Calculated properties

- trigonal Ge3Si2C [P3m1], -1% biaxial strain in the (10-10) plane: HISS energy relative to the unstrained cell 2.821 meV/atom, mean in-plane stress, positive in tension -2.600 GPa
- trigonal Mg5CaP4 [P-3m1]: r2SCAN computed band gap 1.67 eV
- trigonal Zn2LaMgGe2 [P-3m1]: PBEsol (remark: without LO-TO splitting) highest zone-center phonon 234 cm-1
- trigonal AlSc2F9 [P-3m1], -2.4% biaxial strain in the (0001) plane: r2SCAN energy relative to the unstrained cell 6.376 meV/atom, mean in-plane stress, positive in tension -2.922 GPa